Calculated properties

trigonal CoNiCu2(11-20) slab (P3m1), t_film = 3.7 Å by GGA-PBEsol => WF 4.55 eV